formula	system	theory	remark	result
Si(110)/SiO2 interface	Si dangling bond (backed by three Si, a centre of the Pb family) near the interface, 0.9 Å into the Si from interface 1, total charge 0, reaction: Si• + H2 → Si-H + H	r²SCAN+rVV10	one path at one site in one model; the released atom ends up bonded, not free; the same calculation in HSE06 missed its lab check	formation energy of the initial state from the neutral dangling bond and gas-phase H2 0.15 eV; energy of the transition state with respect to the neutral dangling bond plus free H2 1.11 eV; FS energy referenced to the separated reactants, neutral dangling bond and gas-phase H2 0.25 eV; reaction energy referenced to isolated reactants, with the products fully separated 1.19 eV
Ge DB backed by three Ge atoms near the Ge(001)/GeO2 interface	0.9 Å into the Ge from interface 1, total charge 0, reaction: Ge• + H2 → Ge-H + H	LC-ωPBE	one path at one site in one model; not checked against measurements	formation energy of the initial state from the neutral dangling bond and gas-phase H2 0.13 eV; energy of the transition state with respect to the neutral dangling bond plus free H2 1.42 eV; FS energy referenced to the separated reactants, neutral dangling bond and gas-phase H2 1.31 eV; reaction energy referenced to isolated reactants, with the products fully separated 1.23 eV
a Si dangling bond (backed by three Si) near the interface of HfSiO4 on Si(001)	0.5 Å into the Si from interface 2, the lower (001) face of Si against HfSiO4, total charge 0, reaction: Si• + H2 → Si-H + H	RPBE	one path at one site in one model; the released atom ends up bonded, not free; an end point may not be fully relaxed; the same calculation in HSE06 missed its lab check	formation energy of the initial state from the neutral dangling bond and gas-phase H2 0.31 eV; reaction energy referenced to isolated reactants, with the products fully separated 1.28 eV
•C≡Si3 defect near the interface of SiO2 on polar-face 4H-SiC in model 4	0.8 Å into the 4H-SiC from interface 2, the C face, (000-1), of 4H-SiC against SiO2, total charge 0, reaction: C• + H2 → C-H + H	RPBE	one path at one site in one model; the same calculation in HSE06 missed its lab check	formation energy of the initial state from the neutral dangling bond and gas-phase H2 1.03 eV; energy of the transition state with respect to the neutral dangling bond plus free H2 1.12 eV; reaction energy referenced to isolated reactants, with the products fully separated 0.45 eV
a Ga dangling bond (backed by three N) near the interface of Si3N4 on the polar faces of Al0.25Ga0.75N	0.6 Å into the Al0.25Ga0.75N from interface 1, the metal face, (0001), of Al0.25Ga0.75N against Si3N4, total charge 0, reaction: Ga• + H2 → Ga-H + H	DFT-r2SCAN	one path at one site in one model; the released atom ends up bonded, not free; an end point may not be fully relaxed; the path dips below its start; not checked against measurements	formation energy of the initial state from the neutral dangling bond and gas-phase H2 0.71 eV
a Ga dangling bond (backed by three N) near the interface of SiO2 on GaN(1-100)	0.7 Å into the GaN from interface 1, total charge 0, reaction: Ga• + H2 → Ga-H + H	HISS	one path at one site in one model; not checked against measurements	formation energy of the initial state from the neutral dangling bond and gas-phase H2 0.39 eV; reaction energy referenced to isolated reactants, with the products fully separated 1.07 eV
dangling bond of O3≡Si• type near the SiO2/Si0.75Ge0.25(001) interface (Si0.75Ge0.25 strained to Si)	3.6 Å into the amorphous SiO2 from interface 2, total charge 0, reaction: Si• + H2 → Si-H + H	HISS	one path at one site in one model; the same calculation in HSE06 missed its lab check	formation energy of the initial state from the neutral dangling bond and gas-phase H2 0.00 eV; energy of the transition state with respect to the neutral dangling bond plus free H2 0.48 eV; reaction energy referenced to isolated reactants, with the products fully separated 0.22 eV
threefold-coordinated In atom (two P neighbors, one O neighbor, one dangling bond) near the HfO2/In-terminated InP(001) interface	0.9 Å into the InP from interface 2, the lower cation-terminated (001) face of InP against HfO2, total charge 0, reaction: In• + H2 → In-H + H	DFT-r2SCAN	one path at one site in one model; the released atom ends up bonded, not free; not checked against measurements	formation energy of the initial state from the neutral dangling bond and gas-phase H2 -0.09 eV; energy of the transition state with respect to the neutral dangling bond plus free H2 1.67 eV; FS energy referenced to the separated reactants, neutral dangling bond and gas-phase H2 1.16 eV; reaction energy referenced to isolated reactants, with the products fully separated 2.09 eV